First-principles data

With transition-state theory on r2SCAN+rVV10, we obtain for the reaction O-Si(SiCl3)Cl2* + H → O-Si(SiCl3)Cl* + HCl (ligand's removal by a hydrogen atom; following O-H* + Si2Cl6 → O-Si(SiCl3)Cl2* + HCl; the grafted Si is bonded to one O of the surface; SiCl3 = trichlorosilyl) on hydroxylated α-cristobalite SiO2(101) with 4.9 single silanols per nm² (1.63 nm² cell) (remark: not checked against measurements) a log10 of the reaction rate per free site in s⁻¹ from the gas at 1 Torr and 100 °C of -1.3, a log10 of the reaction rate per free site in s⁻¹ from the gas at 1 Torr and 200 °C of 0.2, a log10 of the reaction rate per free site in s⁻¹ from the gas at 1 Torr and 300 °C of 1.1 and a log10 of the reaction rate per free site in s⁻¹ from the gas at 1 Torr and 400 °C of 1.8.

Calculations on the reaction AsH3(g) → AsH2* + H* (dissociative adsorption) at the two atoms of one dimer (bare Ge and bare Ge) on 2×1-reconstructed clean Ge(001) surface at +1.5% biaxial in-plane strain (2.64 nm² cell) with transition-state theory on rev-vdW-DF2//r2SCAN+rVV10 (remark: r2SCAN+rVV10 missed its lab check on barriers) yield a log10 of the reaction rate per free site in s⁻¹ from the gas at 1 Torr and 300 °C of 1.4, a log10 of the reaction rate per free site in s⁻¹ from the gas at 1 Torr and 400 °C of 1.5, a log10 of the reaction rate per free site in s⁻¹ from the gas at 1 Torr and 500 °C of 1.7, a log k (base 10, s⁻¹) referenced to the adsorbed state, T = 300 °C of 7.0, a log k (base 10, s⁻¹) referenced to the adsorbed state, T = 400 °C of 7.8 and a log k (base 10, s⁻¹) referenced to the adsorbed state, T = 500 °C of 8.4.

With transition-state theory on ωB97M-V//r2SCAN+rVV10, we obtain for the reaction PH3(g) + Cl* → PH2* + HCl(g) (exchange with a surface group; the two bonds swap partners) at a surface Si atom on Cl-covered Si(110) (1.25 nm² cell) (remark: not checked against measurements; includes the strain of a crowded layer) a log10 of the reaction rate per free site in s⁻¹ from the gas at 1 Torr and 400 °C of -23.3, a log10 of the reaction rate per free site in s⁻¹ from the gas at 1 Torr and 600 °C of -17.5, a log10 of the reaction rate per free site in s⁻¹ from the gas at 1 Torr and 800 °C of -13.9 and a log10 of the reaction rate per free site in s⁻¹ from the gas at 1 Torr and 1000 °C of -11.4.

Calculations on the etch step (*Ge)2(*GeH)SiH + HCl(g) → (*Ge)2SiHCl + *GeH2 (HCl breaking the Si-Ge dimer bond) on Si0.5Ge0.5(100)-(2×1) with one H per dimer atom (at a site where one Si atom starts bonded to H at 1.49, Ge at 2.38, Ge at 2.39, Ge at 2.44 Å, 1.22 nm² cell) with transition-state theory on r2SCAN+rVV10 (remark: this method missed its lab check on barriers; one random arrangement of the alloy) yield a log10 of the reaction rate per free site (s⁻¹) from the gas at 1 Torr and 25 °C of -16.4, a log10 of the reaction rate per free site (s⁻¹) from the gas at 1 Torr and 250 °C of -8.0, a log10 of the reaction rate per free site (s⁻¹) from the gas at 1 Torr and 600 °C of -3.4 and a common logarithm of the elementary-step rate constant in s⁻¹ at 25 °C, referenced to the adsorbed state of -10.3.

Calculations on the etch step (*N)2SiF2 + Cl2(g) → (*N)SiClF2 + *NCl (Cl2 breaking the Si-N back bond; once the site has reacted with 1 HF; the site also has a dative bond to *NH2) on Si3N4(0001) (β phase) covered by NH2 at 6.0 per nm² and NH at 6.0 per nm² (1.50 nm² cell) with transition-state theory on rev-vdW-DF2//r2SCAN+rVV10 (remark: r2SCAN+rVV10 missed its lab check on barriers; a higher saddle may lie on the way; a lower path may exist) yield a log10 of the reaction rate per free site (s⁻¹) from the gas at 1 Torr and 25 °C of -13.0, a log10 of the reaction rate per free site (s⁻¹) from the gas at 1 Torr and 250 °C of -6.5, a log10 of the reaction rate per free site (s⁻¹) from the gas at 1 Torr and 600 °C of -2.9, a common logarithm of the elementary-step rate constant in s⁻¹ at 25 °C, referenced to the adsorbed state of -11.7, a common logarithm of the elementary-step rate constant in s⁻¹ at 250 °C, referenced to the adsorbed state of -1.3 and a common logarithm of the elementary-step rate constant in s⁻¹ at 600 °C, referenced to the adsorbed state of 4.2.